Cs4PtAu3 (C2/m)
functional: r2SCAN+rVV10, for its lowest face
surface formation energy per unit area: 0.30 J/m^2
workfunction ϕ: 1.50 eV

PbZrCl2 (P-6m2)
functional: r2SCAN+rVV10, for its lowest face
surface formation energy per unit area: 0.13 J/m^2
workfunction ϕ: 4.15 eV

Sr2N (P-3m1)
functional: r2SCAN, for its lowest face
surface formation energy per unit area: 0.40 J/m^2
workfunction ϕ: 3.33 eV

KNa2PO4 (I-42m)
functional: r2SCAN+rVV10, for its lowest face
surface formation energy per unit area: 0.57 J/m^2
surface ionization energy: 4.37 eV

BaAu4 (Cmcm)
functional: PBE, for its lowest face
surface formation energy per unit area: 0.45 J/m^2
workfunction ϕ: 4.06 eV

NaSrBiI2 (P4/nmm)
functional: r2SCAN+rVV10, for its lowest face
surface formation energy per unit area: 0.18 J/m^2
workfunction ϕ: 3.79 eV

ThSbTe (P4/nmm)
functional: r2SCAN+D4, for its lowest face
surface formation energy per unit area: 0.46 J/m^2
workfunction ϕ: 3.86 eV